compound, space group, case, functional, remark, result
ScCuSTe, Pmm2, -3% uniaxial strain along [001], PET-OMat-S (machine-learned potential), without LO-TO splitting, top zone-centre optical mode 368 cm⁻¹
cubic antiperovskite Na3OCl, -, +1% biaxial strain parallel to (111), TASK, -, me* 0.46 m₀
ordered HgSe0.25Te0.75, P-43m, "uniaxial ε_[111] = -3.6%, ε⊥ = 0", DFT (PBE), -, strain energy Es 8.498 meV atom⁻¹; σ_uniaxial (tensile > 0) -2.144 GPa
SnCdTe2, R-3m, -, DFT (PBEsol), -, unit cell dimension a 4.365 angstrom; c 21.03 angstrom; volumetric mass density 6.981 g/cm³; average distance from each atom to its closest neighbor 3.046 angstrom; shortest Sn nearest-neighbour distance 3.120 angstrom; longest Sn–neighbour distance in the first coordination sphere 3.120 angstrom